First-principles data

Within r2SCAN+rVV10, the etch step NF3(g) → F (on 2 Cu) + NF2 (on 2 Cu) (NF3 breaking its N-F bond) on clean Cu(110) surface (1.08 nm^2 surface supercell) is found to have a fluorine-nitrogen distance in the transition-state geometry, for the bond that breaks of 1.53 angstrom and a lower limit of the imaginary vibrational frequency at the transition state of 416 cm⁻¹.
The etch step NF3(g) → F (on 2 Ru) + 2 F (each on 3 Ru) + N (on 1 Ru) (NF3 breaking its N-F bond) on clean Ru(0001) surface (1.01 nm^2 surface supercell) was studied in r2SCAN+rVV10, where its fluorine-nitrogen distance in the transition-state geometry, for the bond that breaks equals 1.50 angstrom and its lower limit of the imaginary vibrational frequency at the transition state equals 173 cm⁻¹.
The etch step NF3(g) → 2 F (each on 1 Hf) + NF (on 1 O) (NF3 breaking its N-F bond) on bare amorphous HfO2 (1.19 nm² cell) was studied in r2SCAN+rVV10 (remark: one patch of a glass that a learned potential made), where its fluorine-nitrogen distance in the transition-state geometry, for the bond that breaks equals 1.67 angstrom and its lower limit of the imaginary vibrational frequency at the transition state equals 96 cm⁻¹.